Calculated properties

cubic perovskite BaMoO3 (Pm-3m) | r2SCAN | mean atomic volume: 13 A^3/atom
ZrZnGe2 (P4/mmm) | r2SCAN | calculated energy gap: 0.0 eV
Mg5O6Zn (C2/m) | r2SCAN | formation enthalpy: -2.7 eV atom⁻¹
Cd5Te4Se (P3m1), (10-11) surface | r2SCAN (remark: perhaps lowered by a distortion) | surface energy per unit area: 0.3 J/m2
GaHSnSr (P3m1) | HSE06 | calculated energy gap: 0.9 eV
KMnO2 (C2/m) | r²SCAN+U | max. atomic moment: 3.33 Bohr magnetons | μ0M: 0.00 T | magnetic energy difference ΔE = E_other − EFM (lowest-energy other order): -41 meV per magnetic atom
C2HfTa2 (Immm), single chlorine impurity atom | r2SCAN | C-site substitutional solution enthalpy of Cl: 2.15 eV | enthalpy of solution of Cl substituting for C at the solubility limit: 4.95 eV | misfit volume of substitutional chlorine on the carbon sublattice: 7.4 Å³
BaCuTe2 (P4/nmm) | r²SCAN+rVV10 | formation enthalpy: -1.1 eV atom⁻¹
CdS3Zn2(100) (Cmc21) | r2SCAN | surface energy per unit area: 0.5 J/m2
C2Mg (P42/mnm) | HSE06 | mean atomic volume: 13 A^3/atom
O7Si2SrTi (Cmcm) | HSE06 | formation enthalpy: -3.1 eV atom⁻¹
Sc5Se4(120) (I4/m) | r2SCAN | surface energy per unit area: 0.6 J/m2